We ran rev-vdW-DF2 on a substitutional Sb atom in the top layer of Rh(110) and found that its h_Sb above the clean-surface top atomic plane is 0.27 angstrom, its Sb off-centering distance is 0.27 angstrom, its shortest Sb–Rh distance is 2.73 angstrom, its Sb Bader charge is 0.45 e and its maximum displacement of the host atoms is 0.04 angstrom.
When an In atom (bonded to 6 O; to 5 O without the defect; 2.90 Å from the defect) at interstitial H (charge +1; as a hydroxyl; nearest metals Zn at 2.4 Å, In at 2.8 Å, Zn at 2.8 Å, Zn at 2.8 Å and In at 2.9 Å) in indium zinc oxide (amorphous, 1 In per 5 Zn) is calculated with LAK on r2SCAN geometries (remark: such values missed their lab check, which had only other elements; a learned potential made the glass; includes a lasting rearrangement of the glass), the C_Q(¹¹⁵In) is -264 MHz.
We ran HSE06 hybrid DFT on carbon substituting for silicon with added hydrogen close to the interface of SiO2 with the (0001) and (000-1) faces of 4H-SiC (0.8 Å inside 4H-SiC from interface 1, SiO2/4H-SiC on the (0001) Si face) (remark: one site in one model; one charge is only metastable; the passivant doesn't stay bonded at the defect; includes a wider rearrangement of the stack; its depth differs with its charge; this method missed its lab check) and found that its Et − Ev (+2/+1), 4H-SiC is -0.82 eV.
When an O atom (bonded to 4 In; 2.68 Å from the defect) at interstitial H (charge -1; as H on metal; nearest metals Zn at 1.7 Å, In at 1.8 Å, Zn at 2.8 Å, In at 2.8 Å and Ga at 2.9 Å) in amorphous form of InGaZnO4 is calculated with LAK on r2SCAN geometries (remark: such values missed their lab check; a learned potential made the glass; usually not the lowest form at this charge), the ¹⁷O QCC (C_Q) is 2.87 MHz.